cubic pyrochlore yttrium pyrogermanate (211) by r2SCAN → ionization potential 6.04 eV
Cu2ZnSiS4 (copper zinc silicon sulfide) in C2/m, monoclinic, (10-1) surface plane by r²SCAN+rVV10 → ionization potential 5.14 eV
Al2Be2Co4O11 (001) in C2/c, monoclinic, treated as non-magnetic by PBEsol → ionization potential 5.17 eV
Al2BaN4Zn2 (110) in P4/m, tetragonal by r2SCAN → ionization potential 1.86 eV
N3TaTi (102) in Cmcm, orthorhombic by PBEsol → ionization potential 5.01 eV
IInSn2Te2 (010) in Cmcm, orthorhombic by r²SCAN+rVV10 → ionization potential 4.22 eV
H6Mg2Ru (111) in Fm-3m, cubic by r²SCAN+rVV10 → ionization potential 5.61 eV
CaH2O8S2 (001) in P-1, triclinic by r²SCAN+rVV10 → ionization potential 6.57 eV
YAgO2 in R-3m, (01-12) surface by r2SCAN → ionization potential 5.20 eV
SnF4 in I4/mmm, (001) surface by r²SCAN+rVV10 → ionization potential 11.32 eV
BrGeSbSe2 (0001) in R-3m, rhombohedral by r²SCAN+rVV10 → ionization potential 5.81 eV
CsPd2S3 in R-3m, (0001) surface by r²SCAN+rVV10 → ionization potential 3.28 eV
GaInN2 (100) in Pna2_1, orthorhombic by r²SCAN+rVV10 → ionization potential 5.47 eV
CdSeTeZn (11-20) in R3m, rhombohedral by r²SCAN+rVV10 → ionization potential 5.67 eV
Ga(OH)F2 in Pnma, (101) surface by r2SCAN → ionization potential 8.97 eV
CuGaTe4Zn2 (010) in Pc, monoclinic by r2SCAN → ionization potential 4.97 eV
wurtzite GaSb in P63mc, (10-10) surface by r²SCAN+rVV10 → ionization potential 4.64 eV; vs experiment: GaSb (F-43m): ionisation energy 4.8 eV (photoemission threshold)
AlGaTe3 (010) in Cc, monoclinic by r²SCAN+rVV10 → ionization potential 5.19 eV
BaH4Si (100) in Pnma, orthorhombic by r2SCAN → ionization potential 4.85 eV
Mg5SnV12O36 in C2/m, (100) surface by r2SCAN → ionization potential 5.75 eV
Ga20O40Sn4Te (20-1) in C2/m, monoclinic by r2SCAN → ionization potential 7.26 eV
AcGaO3 (121) in Imma, orthorhombic by r2SCAN → ionization potential 6.20 eV
SbO2(OH) in P-1, (001) surface by r²SCAN+D4 → ionization potential 8.13 eV
Cd4MgO5 (001) in I4/m, tetragonal by r2SCAN → ionization potential 4.94 eV
Y2BiO2 in Cmce, (311) surface by r2SCAN → ionization potential 3.37 eV
GaNa3O3 (100) in P2_1/c, monoclinic by r2SCAN → ionization potential 3.54 eV
CdGeIn2P4 (110) in Pmn2_1, orthorhombic by r²SCAN+rVV10 → ionization potential 5.40 eV
CaHfO3 (calcium hafnate) in R-3, rhombohedral, (0001) surface plane by r2SCAN → ionization potential 4.30 eV
SrAg2V4O12 in P4/nbm, (111) surface by r2SCAN → ionization potential 6.78 eV
Cu13O7 (001) in P-1, triclinic by r²SCAN+U+rVV10 → ionization potential 6.14 eV
CsMoO7Tc (010) in Pmn2_1, orthorhombic by r²SCAN+U+rVV10 → ionization potential 7.00 eV
Cs2CrO4 (cesium chromate) in Pnma, orthorhombic, (001) surface plane, treated as non-magnetic by r2SCAN → ionization potential 5.37 eV